DD-PBE0 gives O at an interstitial site in low-density amorphous InGaZnO$_4$, ρ = 5.53 g cm⁻³ (at a site where it rests at charge 0 as a peroxide ion, with O bonded to Zn at 1.89 Å, In at 2.10 Å, and O bonded to Ga at 1.88 Å, Zn at 2.13 Å, Fermi level at the conduction band minimum, against ½O2) (remark: a learned potential made the glass; not checked against measurements, and a related check on crystals missed; one site in one model) a formation energy (charge 0) of 1.06 eV. r2SCAN+rVV10//rev-vdW-DF2 predicts that CH$_3$C(C)CHC(C)CH$_2$ adsorbed on the Ru(0001) surface precovered with 3.9 × 10^14 O atoms/cm² (slab cell with a surface area of 1.02 nm²) (remark: the same calculation in rev-vdW-DF2 missed its lab check on clean surfaces) has a formation energy (against CH4(g) and H2(g)) of 6.99 eV and a change in adsorption energy from the clean surface (positive if weaker) of 1.04 eV. DFT-r2SCAN gives V_O near the Al$_2$O$_3$/Ge(001) interface (3.4 Å into the amorphous Al2O3 from interface 2, the lower (001) face of Ge against Al2O3, at a site bonded to 3 Al, Fermi level at the VBM of Ge, against O2 molecules) (remark: one site in one model; a nearby site is lower; a lower state of another sort isn't counted; includes a wider rearrangement of the stack; not converged with the cell's size; a lower structure may be missing; not checked against measurements) a formation energy (charge +2) of 5.14 eV. rev-vdW-DF2 gives adsorbed SiH$_3$SiH$_2$SiH$_2$ on Si-terminated tetragonal MoSi$_2$(112) (remark: this method missed its lab check) a formation energy (against SiH4(g) and H2(g)) of -1.02 eV. HISS predicts that the molecular N$_2$ interstitial defect in amorphous InZnO (In/Zn = 1/3) (at a site beside a void where it rests at charge 0 as an N2 molecule, with N bonded to Zn at 2.23 Å, and N bonded to Zn at 2.38 Å, Fermi level at the conduction band minimum, against N2 gas) (remark: a learned potential made the glass; not checked against measurements; without dispersion; one site in one model) has a formation energy (charge 0) of 2.60 eV. DFT-r2SCAN predicts that interstitial H near the Si(111)/SiO$_2$ interface (0.1 Å into the amorphous SiO2 from interface 2, bonded to 2 Si at charge +1, bonded to 1 Si at charge -1, Fermi level at the VBM of Si, against H2 molecules) (remark: one site in one model; not checked against measurements) has a formation energy (charge +1) of 0.74 eV, a formation energy (charge 0) of 1.40 eV and a formation energy (charge -1) of 2.02 eV. optB88-vdW//rev-vdW-DF2 predicts that CH$_3$CCH$_2$(ads) on CoSi(100) with Co/Si termination (remark: the same calculation in rev-vdW-DF2 missed its lab check) has a formation energy (against CH4(g) and H2(g)) of 1.91 eV. optB88-vdW//rev-vdW-DF2 predicts that Mo(CH3)F4 adsorbed on Mo(110) (remark: the same calculation in rev-vdW-DF2 missed its lab check; some starts fell apart, so it may be short-lived) has a formation energy (against Mo(s), CH4(g), HF(g) and H2(g)) of -3.69 eV.